With LDA, we obtain for AgGa2PTe2 [I-4m2] a lowest optical-branch frequency at the BZ center (negative for an imaginary mode) of 28.19 cm^-1.